Calculated properties

* orthorhombic BaBr2O3 in Cmc21: DFT (r2SCAN) calculated density 4.10 g/cm3, cohesive energy per atom 3.32 eV atom⁻¹
* hexagonal HgW12C11 in P-6m2: DFT (r2SCAN) calculated density 15.91 g/cm3, energy relative to competing phases 60 meV atom⁻¹, cohesive energy per atom 7.60 eV atom⁻¹, total density of states (TDOS) at EF 0.15 per eV per atom
* tetragonal NiSrN in P42/mmc: DFT (r2SCAN) calculated density 5.36 g/cm3, cohesive energy per atom 4.38 eV atom⁻¹
* monoclinic BePb7I16 in Cm: rev-vdW-DF2 calculated density 5.72 g/cm3, energy relative to competing phases 36 meV atom⁻¹
* calcite-type LuBO3: DFT (r2SCAN) calculated density 6.84 g/cm3, energy relative to competing phases 8 meV atom⁻¹, cohesive energy per atom 7.09 eV atom⁻¹; vs measured: LuBO3 (phase not stated): density = 6.9 g/cm³
* tetragonal BiNaF4 in P4/mmm: DFT (r2SCAN) calculated density 5.99 g/cm3
* NiPtGe in P4/nmm: DFT (r2SCAN) calculated density 12.18 g/cm3, energy relative to competing phases 88 meV atom⁻¹, cohesive energy per atom 5.02 eV atom⁻¹, total density of states (TDOS) at EF 0.45 per eV per atom
* hexagonal FeMoP2 in P63/mmc: DFT (r2SCAN) calculated density 6.62 g/cm3, energy relative to competing phases 43 meV atom⁻¹, cohesive energy per atom 4.80 eV atom⁻¹, total density of states (TDOS) at EF 0.32 per eV per atom